When Mo1 O9 W2 [Cmmm, No. 65] is calculated with SevenNet-0 (machine-learned potential), the volume is 14 Å³ per atom.
We ran MACE-MPA-0 (machine-learned potential) on Ge1 Ni2 Si3 Ti2 [Pm, No. 6] and found that its volume is 14 Å³ per atom.
We ran PBE on C1 N4 Si2 [Aea2, No. 41] (-2% biaxial strain in the (001) plane) and found that its volume is 13 Å³ per atom.
We ran PBE on Sc5InN6 [P2/m] and found that its volume is 12 Å³ per atom.